La₃PdZn(110) (C2/m), 10.4 Å thick film by HSE06 => density of states within about 0.2 eV of the Fermi level 0.697 states/eV per atom
Mg₃Gd(110) (Fm3̄m), 7.7 Å thick film by TASK (remark: not the ground state; doubtful) => density of states within about 0.2 eV of the Fermi level 0.501 states/eV per atom
LaRh2CoGa4 (R-3m), (11-20) surface, 4.2 Å film by HSE06 => density of states within about 0.2 eV of the Fermi level 0.416 states/eV per atom
ZrTiB₄ (P6/mmm) by PBEsol => density of states within about 0.2 eV of the Fermi level 0.124 states/eV per atom